Computed values

Crystal & Case & Method & Result \\
\hline
gaseous ScBr2(NH2)⁺ & doublet, cation of: amidodibromoscandium & ωB97X-D3(BJ) & length of the shortest bond between central Sc and ligand Br 2.351 angstrom; longest Sc–Br distance from the central atom to a ligand 2.369 angstrom; Sc-N internuclear distance 2.171 angstrom; θ(Br–Sc–Br) 120 degrees; smallest ∠(Br–Sc–N) 86 degrees; largest angle subtended at Sc by Br and N 107 degrees \\
gaseous [ScBr3]2 & - & PBE0-D3(BJ) & r_min(Sc–Br), centre to ligand 2.408 angstrom; largest Sc-Br separation between central Sc and a ligand Br 2.614 angstrom; partial charge on the central Sc from IAO population analysis 1.12 e; net Bader charge on the Sc center 1.91 e; distance between the two central atoms 3.660 angstrom \\